compound, space group, system, functional, result
MnGeO3(SO4), P-3, -, r2SCAN+rVV10, bulk modulus 69 GPa
LiCu5Pt6O12, P2/m, -, r²SCAN, magnetic moment 0.01 μB per atom
MnIrGa2, I4/mmm, -, r²SCAN, shear modulus 58 GPa; Young's modulus 154 GPa
Ni2GeSi3, R3m, -, r²SCAN, bulk modulus 151 GPa
AgCuReCl6, R-3, -, r2SCAN+rVV10, shear modulus 10 GPa; Young's modulus 26 GPa
Er3NiRhSi4, P-6, -, r2SCAN+rVV10, volume 18.1 Å³ per atom
NiScGa15Sn7O40, Pm, -, r2SCANh, density 5.83 g/cm³; energy above competing phases 111 meV/atom
AgAlF6, R-3, -, r2SCAN+rVV10, shear modulus 40 GPa; Young's modulus 97 GPa
Zr2Ta2C3, R-3m, -, r²SCAN, formation energy -0.87 eV per atom
NiAs2O6, P-31m, (0001) face, r²SCAN, surface energy 0.90 J/m²
CuVO3, R3c, -, r2SCANh, volume 9.9 Å³ per atom
LiBiO2(OH)2, C2/m, -, r2SCAN+D4, theoretical band gap 1.79 eV
Hf2Zr6N, P-3m1, (01-18) surface, r²SCAN, work function 3.36 eV
ThUPt2, Pmmn, -, r²SCAN, largest atomic moment 2.39 μB; magnetisation 0.00 T; size of the spin polarisation at Fermi level 0.00 %; lead of parallel spins over the best other order -36 meV per magnetic atom
YHf2VO8, I-42m, F on the O site, the study of a defect in HSE06 (on r2SCAN's structures), "dopant donor level below the conduction-band bottom, by HSE06 1.36 eV; defect's deepest level by HSE06, from the nearer band edge 1.36 eV"
strontium orthosilicate, Pnma, -, HSE, volume 16.1 Å³ per atom